Computed values

crystal	symmetry	theory	result
CsRbV2N4	F-43m	BEEF-vdW	Hill shear modulus 41.56 GPa; Young's modulus E in the Hill approximation 109.5 GPa; elastic modulus C11 136.2 GPa; elastic modulus C12 82.19 GPa; elastic modulus C44 55.48 GPa; Poisson's ratio (Hill) 0.318
MgPt4Ni4	I4/mmm	MACE-MPA-0 (machine-learned potential)	Hill shear modulus 80.77 GPa; Young's modulus E in the Hill approximation 211.6 GPa; elastic modulus C11 283.4 GPa; elastic modulus C12 107.0 GPa; elastic modulus C13 156.1 GPa; elastic modulus C33 268.6 GPa
tetragonal Ge2 Mn1 Nb5	P-4m2	PET-OMat-S (machine-learned potential)	Hill shear modulus 72.11 GPa; Young's modulus E in the Hill approximation 188.6 GPa; maximum phonon frequency at Γ (simulation cell) 266.4 cm⁻¹; mixing energy relative to Mn3Ge and Nb3Ge in the Pm-3n structure 30.58 meV atom⁻¹; Poisson's ratio (Hill) 0.308; longitudinal wave velocity of the polycrystalline aggregate 5.547 km s⁻¹
monoclinic Br7 Cl1 Mo2	Cm	r²SCAN+rVV10	Hill shear modulus 11.52 GPa; Young's modulus E in the Hill approximation 29.25 GPa; highest spin moment of any atom 0.797 μ_B; mixing energy relative to MoBr4 and MoCl4 in the C2/m structure 0.963 meV atom⁻¹; Poisson's ratio (Hill) 0.270
orthorhombic Al1 Fe6 Ga1 Ni8	Cmmm	MACE-MPA-0 (machine-learned potential)	Hill shear modulus 80.64 GPa; Young's modulus E in the Hill approximation 209.5 GPa; maximum phonon frequency at Γ (simulation cell) 337.2 cm⁻¹; mixing energy relative to Fe3Ni4Ga and Fe3Ni4Al in the I4/mmm structure 0.988 meV atom⁻¹; Poisson's ratio (Hill) 0.299; longitudinal wave velocity of the polycrystalline aggregate 5.927 km s⁻¹
cubic Cu5 Ni1 Se8	F-43m	PET-OMat-S (machine-learned potential)	Hill shear modulus 15.05 GPa; Young's modulus E in the Hill approximation 42.55 GPa; elastic modulus C11 106.4 GPa; elastic modulus C12 70.77 GPa; elastic modulus C44 13.44 GPa; maximum phonon frequency at Γ (simulation cell) 229.9 cm⁻¹
monoclinic As3 Bi5 Te6	Pm	PET-OMat-S+D3(BJ) (machine-learned potential)	Hill shear modulus 18.47 GPa; Young's modulus E in the Hill approximation 48.37 GPa; maximum phonon frequency at Γ (simulation cell) 173.0 cm⁻¹; mixing energy relative to Bi4Te3 and As4Te3 in the R-3m structure 47.38 meV atom⁻¹; Poisson's ratio (Hill) 0.310; longitudinal wave velocity of the polycrystalline aggregate 2.911 km s⁻¹
trigonal Pt1 Rh1 Ru3	P3m1	PET-MAD-S 1.6 (machine-learned potential)	Hill shear modulus 122.2 GPa; Young's modulus E in the Hill approximation 318.6 GPa; elastic modulus C11 451.6 GPa; elastic modulus C12 189.4 GPa; elastic modulus C13 166.2 GPa; elastic modulus C33 486.9 GPa